Computed values

| formula | symmetry | functional | result |
|---|---|---|---|
| LiBTeO5 | C2/c | r2SCAN | calculated E_gap 3.11 eV |
| BaSr7Si4Se6 | P21/m | r2SCAN | ΔH_f -1.69 eV/atom |